{"compound": "Ta3W4", "space_group": "I4/mmm", "system": "(001) surface, 11.3 Å film", "method": "PET-MAD-S 1.6 (machine-learned potential)", "surface formation energy [J/m2]": 3.15}
{"compound": "SrMg2P2O8", "space_group": "#147", "system": "(10-11) facet, 7.8 Å film", "method": "PBEsol", "surface formation energy [J/m2]": 0.44}